Computed values

| crystal | symmetry | case | theory | remark | result | experimental value |
|---|---|---|---|---|---|---|
| HP1-S2Si | - | uniaxial [001] strain of -2.4% | BEEF-vdW | - | hole mass (harmonic mean over directions) 1.778 m_e; energy relative to the unstrained cell 2.401 meV/atom; uniaxial stress, positive in tension -1.179 GPa | - |
| orthorhombic CKNS | - | uniaxial [100] strain of +3% | SCAN | doubtful | hole mass (harmonic mean over directions) 1.563 m_e | - |
| orthorhombic ordered K2CuAs0.5Sb0.5 | Amm2, #38 | uniaxial [100] strain of -2% | DFT (LDA) | - | hole mass (harmonic mean over directions) 1.413 m_e | - |
| Hf3Pt2NiSi3 | P3m1 | - | WC | - | hole mass (harmonic mean over directions) 1.160 m_e | - |
| K2O | Pnma | - | DFT-PBEsol | - | hole mass (harmonic mean over directions) 3.239 m_e; shear modulus (Hill average) 12.79 GPa; Young's modulus (Hill average) 32.97 GPa; median energy of the optical transitions 6.481 eV; Poisson's ratio (Hill average) 0.289 | - |
| Cs2CaMn2Te4 | C2/m | - | DFT (r2SCAN) | not the ground state; doubtful | hole mass (harmonic mean over directions) 0.524 m_e | - |
| CaSi4O4 | I41/amd | - | BEEF-vdW | - | hole mass (harmonic mean over directions) 1.033 m_e | - |
| rhombohedral I6In2LaNa | R3, #146 | uniaxial [0001] strain of -4.5% | r2SCAN-L | - | hole mass (harmonic mean over directions) 1.725 m_e | - |
| orthorhombic Cd4MgTe7Zn2 | Imm2, #44 | uniaxial [100] strain of +1% | DFT (r2SCAN) | - | hole mass (harmonic mean over directions) 0.274 m_e; energy relative to the unstrained cell 0.429 meV/atom; uniaxial stress, positive in tension 0.445 GPa | - |
| H8NC3Cl | P21/c | - | DFT (r2SCAN) | - | hole mass (harmonic mean over directions) 3.381 m_e | - |
| trigonal ordered LiCNTe0.5Se0.5 | P3m1, #156 | - | DFT-PBEsol | - | hole mass (harmonic mean over directions) 1.056 m_e | - |
| trigonal Al2AsInP2 | P3m1, #156 | - | DFT (r2SCAN) | - | hole mass (harmonic mean over directions) 0.295 m_e | - |
| rhombohedral BeMg3S2Se2 | R3m, #160 | - | DFT-PBEsol | - | hole mass (harmonic mean over directions) 0.572 m_e | - |
| hexagonal MoSe2 | P-6m2, #187 | under an applied pressure of 1 GPa | r2SCAN+D3(BJ) | - | hole mass (harmonic mean over directions) 1.179 m_e; median energy of the optical transitions 3.898 eV | MoSe2 (phase not stated): hole mass = 0.75 m_e (monolayer, spin-resolved, heavier of two spin-split valence bands) |
| monoclinic Ag2Ba2S5U | C2/m, #12 | - | optB88-vdW+U+SOC | - | hole mass (harmonic mean over directions) 0.728 m_e; largest spin moment on one atom 1.669 μB; largest orbital moment on one atom, in size 2.233 μB | - |
| cubic AuF6Rb2Rh | Fm-3m, #225 | with the lattice vectors of Rb2AgRhF6 | DFT (r2SCAN) | doubtful | hole mass (harmonic mean over directions) 0.841 m_e | - |
| monoclinic AgAuO2Sn | C2/c, #15 | - | DFT-PBEsol | - | hole mass (harmonic mean over directions) 0.401 m_e; shear modulus (Hill average) 17.92 GPa; Young's modulus (Hill average) 49.25 GPa; Poisson's ratio (Hill average) 0.374; longitudinal speed of sound in a polycrystal 3.093 km/s | - |
| cubic CoYZn4 | F-43m, #216 | under an applied pressure of 10 GPa | rSCAN | - | hole mass (harmonic mean over directions) 0.215 m_e | - |
| monoclinic MnO4Ti | P21/c, #14 | +2% isotropic strain within the (001) plane | DFT-PBEsol | doubtful | hole mass (harmonic mean over directions) 1.871 m_e | - |
| Ba2SnTe3 | C2/c | at 4.5 GPa | DFT-PBEsol | doubtful | hole mass (harmonic mean over directions) 0.475 m_e | - |
| K2MnGeF6 | R-3 | - | DFT-PBEsol | - | hole mass (harmonic mean over directions) 0.779 m_e; largest spin moment on one atom 4.505 μB | - |
| rhombohedral ordered Cd0.2Zn0.8S0.4Se0.6 | R3m, #160 | -1.2% isotropic strain within the (0001) plane | DFT (r2SCAN) | - | hole mass (harmonic mean over directions) 0.332 m_e; energy relative to the unstrained cell 2.718 meV/atom; mean in-plane stress, positive in tension -1.547 GPa | - |
| CaBAsO5 | P3121 | - | mTASK | doubtful | hole mass (harmonic mean over directions) 1.367 m_e | - |
| orthorhombic GaPd2SbTi2 | Ama2, #40 | under an applied pressure of 5 GPa | DFT-PBEsol | - | hole mass (harmonic mean over directions) 1.020 m_e | - |
| tetragonal BrHg | I4/mmm, #139 | with the lattice vectors of HgCl | HLE17 | - | hole mass (harmonic mean over directions) 1.014 m_e | - |
| UH2O4 | Cmce | +1% biaxial strain in the (100) plane | DFT-PBEsol | - | hole mass (harmonic mean over directions) 1.797 m_e; energy relative to the unstrained cell 0.764 meV/atom; mean in-plane stress, positive in tension 1.144 GPa | - |
| rhombohedral ordered Hg0.2Mg0.8Se0.4Te0.6 | R3m, #160 | uniaxial [11-20] strain of -0.8% | AM05 | - | hole mass (harmonic mean over directions) 0.282 m_e | - |
| hexagonal CsCuSe | P63/mmc, #194 | - | DFT (r2SCAN) | - | hole mass (harmonic mean over directions) 0.241 m_e; median energy of the optical transitions 4.638 eV | - |
| cubic BeTe | F-43m, #216 | - | GAM | - | hole mass (harmonic mean over directions) 0.281 m_e | - |
| WPbO4 | P213 | - | DFT (r2SCAN) | - | hole mass (harmonic mean over directions) 4.265 m_e | - |
| monoclinic Cd4PbS3Se2 | C2/m, #12 | - | DFT (r2SCAN) | - | hole mass (harmonic mean over directions) 0.405 m_e | - |
| monoclinic C22H18N4O6S2 | P21/c, #14 | uniaxial [100] strain of +0.5% | r2SCAN+D3(BJ) | - | hole mass (harmonic mean over directions) 4.316 m_e; energy relative to the unstrained cell 0.003 meV/atom; uniaxial stress, positive in tension 0.146 GPa | - |